Calculated properties

non-crystalline Zr20Hf14Ba3O47.3N15.8
functional: r2SCAN+rVV10
remark: a learned potential made the glass
clamped-ion relative permittivity: 5.22
static dielectric constant: 24.5

amorphous Hf64Zr24Mg12 oxide
functional: r2SCAN+rVV10
remark: a learned potential made the glass
clamped-ion relative permittivity: 4.35
static dielectric constant: 19.4

non-crystalline B13.9Si12Y11.7O62.4
functional: r2SCAN+rVV10
remark: a learned potential made the glass
clamped-ion relative permittivity: 2.83
static dielectric constant: 8.10

non-crystalline SiB1.667C2.095 (density 2.629 g/cm³)
functional: r2SCAN+rVV10
remark: a learned potential made the glass
clamped-ion relative permittivity: 9.40
static dielectric constant: 14.4

non-crystalline AsSeS (atomic ratio As:Se:S = 28:21:51)
functional: r2SCAN+rVV10
remark: a learned potential made the glass
clamped-ion relative permittivity: 6.26
static dielectric constant: 8.29

Si₀.₆₆La₀.₃₄O₁.₄₄₇N₀.₂₅₅ glass
functional: r2SCAN+rVV10
remark: a learned potential made the glass
clamped-ion relative permittivity: 3.22
static dielectric constant: 12.5

non-crystalline Ga18.3In10.7Sn9.2O61.8
functional: r2SCAN+rVV10
remark: a learned potential made the glass
clamped-ion relative permittivity: 4.10
static dielectric constant: 14.5

non-crystalline Ta17.4Zr13.1O69.6
functional: r2SCAN+rVV10
remark: a learned potential made the glass
clamped-ion relative permittivity: 4.54
static dielectric constant: 22.3

non-crystalline In21.8Sn12.4Ga3.4O62.5
functional: r2SCAN+rVV10
remark: a learned potential made the glass
clamped-ion relative permittivity: 4.35
static dielectric constant: 16.0

amorphous Si50Li25Sr25 oxide
functional: r2SCAN+rVV10
remark: a learned potential made the glass
clamped-ion relative permittivity: 2.55
static dielectric constant: 7.97

non-crystalline Si:H (60 at.% Si and 40 at.% H, density 2.170 g/cm³)
functional: r2SCAN+rVV10
remark: a learned potential made the glass
clamped-ion relative permittivity: 11.3
static dielectric constant: 13.3

non-crystalline Al23.3Sr8.8Hf8O59.8
functional: r2SCAN+rVV10
remark: a learned potential made the glass
clamped-ion relative permittivity: 3.08
static dielectric constant: 11.6